Calculated properties

| crystal | space group | case | theory | remark | result |
|---|---|---|---|---|---|
| Hf3Ti2Se6Te4 | P3m1 | neutral missing Hf atom (site 2 of 3), 45-atom cell | PBE+D3(BJ) | - | mean density of states in a window of roughly ±0.4 eV centred on EF 0.450 states/eV per atom |
| Hf5Zr2N7 | C2/m | O replacing N (site 3 of 4), 14.3% O | PBE | - | mean density of states in a window of roughly ±0.4 eV centred on EF 0.332 states/eV per atom |
| LaIrSi3 | I4mm | neutral interstitial O, 25-atom cell | PBE | - | mean density of states in a window of roughly ±0.4 eV centred on EF 0.300 states/eV per atom |
| TiTaRe2 | Fm-3m | neutral Ti on the Ta site, 32-atom cell | r2SCAN | - | mean density of states in a window of roughly ±0.4 eV centred on EF 0.546 states/eV per atom |
| SnSiGe2 | R3m | - | optB86b-vdW | - | mean density of states in a window of roughly ±0.4 eV centred on EF 0.083 states/eV per atom |
| YHfC4 | Pmmm | Ca replacing Y, 25% Ca | PW91 | - | mean density of states in a window of roughly ±0.4 eV centred on EF 0.214 states/eV per atom |
| Nb3VO8 | C222 | - | PBEsol | - | mean density of states in a window of roughly ±0.4 eV centred on EF 0.314 states/eV per atom |
| WNbO4 | P-6m2 | - | optB88-vdW | doubtful | mean density of states in a window of roughly ±0.4 eV centred on EF 0.323 states/eV per atom |
| SnGe5Si2 | P3m1 | neutral missing Ge atom (site 2 of 5), 32-atom cell | r2SCAN | - | mean density of states in a window of roughly ±0.4 eV centred on EF 0.050 states/eV per atom |
| FeB-type zirconium monosilicide | - | W replacing Zr, 6.25% W | BLYP | - | mean density of states in a window of roughly ±0.4 eV centred on EF 0.340 states/eV per atom |
| TiVO4 | Pc | - | LDA | - | mean density of states in a window of roughly ±0.4 eV centred on EF 0.369 states/eV per atom; spin polarization near EF 76.21 %; maximum local spin moment 0.896 μ_B |
| IrPt3Si4 | Pm | Mn substituting for Ir, 1 in 4 | r2SCAN | - | mean density of states in a window of roughly ±0.4 eV centred on EF 0.225 states/eV per atom; spin polarization near EF -3.33 %; total spin moment per cell 1.526 μ_B; maximum local spin moment 1.744 μ_B |
| Be3Ga | P-6m2 | - | LDA | doubtful | mean density of states in a window of roughly ±0.4 eV centred on EF 0.214 states/eV per atom |
| TiNbGe2 | Amm2 | - | LDA | - | mean density of states in a window of roughly ±0.4 eV centred on EF 0.619 states/eV per atom |
| Hf2Au | I4/mmm | neutral interstitial H, under -0.75% of biaxial strain in the (001) plane, 27-atom cell | PBEsol | - | mean density of states in a window of roughly ±0.4 eV centred on EF 0.511 states/eV per atom |
| Mn3Pd3Si2Ge | P-6 | - | WC | - | mean density of states in a window of roughly ±0.4 eV centred on EF 0.453 states/eV per atom; spin polarization near EF -54.25 %; maximum local spin moment 3.175 μ_B |